Computed values

## Pd3P2S8 (space group P-3m1, trigonal), 2D form, 3 monolayers
PBE+D3(BJ) results
ionization energy: 6.20 eV